First-principles data

Formula & Symmetry & Theory & Remark & TO phonon wavenumber at the Brillouin zone centre [cm⁻¹] & experimental value \\
\hline
zincblende manganese monosulfide & - & vdW-DF3-opt2 & - & 299 & - \\
wurtzite zinc monoxide & No. 186 & RPBE & the highest polar mode's & 346 & zone-centre TO phonon = 380 cm⁻¹ (wurtzite, A1, bulk sample, Raman spectroscopy) \\
monoclinic Ga2S3 & Cc & r²SCAN+D4 & the highest polar mode's & 408 & Ga2S3 (γ, F-43m): zone-centre TO phonon = 9.45 THz (298 K, infrared reflectivity) \\
cubic KI (potassium iodide) & No. 225 & HSEsol & - & 99.1 & zone-centre TO phonon = 100 cm⁻¹ (Raman scattering) \\